First-principles data

* bare W(110), isopropoxodimethylaluminium adsorbed on a full inhibitor layer of butanethiol (bound by BuSH → C4H9* + S* + ½ H2; 2.7 per nm²), less one molecule per cell,, 1.48 nm² cell, gas at 10 Pa: transition-state theory on optB88-vdW//r2SCAN+rVV10 (remark: not checked against measurements; with estimated vibrations) log10 of the fractional coverage of physisorbed or chemisorbed intact molecules in equilibrium with the gas at 250 °C, not counting reactions 0.0
* amorphous SiO2 with 4.1 OH per nm², bis(ethylcyclopentadienyl)ruthenium adsorbed on a full inhibitor layer of trimethoxy(propyl)silane (bound by Si(nPr)(OMe)3 + H* → SiC5H13O2* + CH4O; 2.8 per nm²), less one molecule per cell,, 1.45 nm² cell, gas at 10 Pa: transition-state theory on r2SCAN+rVV10 (remark: not checked against measurements; one patch of a glass that a learned potential made; the slab has a lower form; with estimated vibrations) log10 of the fractional coverage of physisorbed or chemisorbed intact molecules in equilibrium with the gas at 250 °C, not counting reactions -7.1
* β-Si3N4(0001) with 6.0 OH/nm² and 6.0 NH/nm², H2O adsorbed on a full inhibitor layer of bis(dimethylamino)dimethylsilane (bound by SiMe2(NMe2)2 + H* → SiC4H12N* + C2H7N; 2.0 per nm²), at a gas pressure of 10 Pa, in a 1.50 nm² simulation cell: transition-state theory on ωB97M-V//r2SCAN+rVV10 (remark: r2SCAN+rVV10 missed its lab check on layers' densities and losses; the slab has a lower form) log10 of the fractional coverage of physisorbed or chemisorbed intact molecules in equilibrium with the gas at 250 °C, not counting reactions -10.2
* clean Ru(0001) surface, Hf(NO3)4 adsorbed on a full inhibitor layer of aniline (bound by aniline → C6H6N* + ½ H2; 1.9 per nm²), at a gas pressure of 10 Pa, in a 1.57 nm² simulation cell: transition-state theory on rev-vdW-DF2//r2SCAN+rVV10 (remark: not checked against measurements; with estimated vibrations) log10 of the fractional coverage of physisorbed or chemisorbed intact molecules in equilibrium with the gas at 250 °C, not counting reactions 0.0
* clean Cu(111) surface, methoxo(methyl)bis(methylcyclopentadienyl)hafnium adsorbed on a full inhibitor layer of acetylacetone (enol) (bound by Hacac → C5H7O2* + ½ H2; 2.7 per nm²), less one molecule per cell,, at a gas pressure of 10 Pa, in a 1.48 nm² simulation cell: transition-state theory on optB88-vdW//r2SCAN+rVV10 (remark: not checked against measurements; with estimated vibrations) log10 of the fractional coverage of physisorbed or chemisorbed intact molecules in equilibrium with the gas at 250 °C, not counting reactions -2.9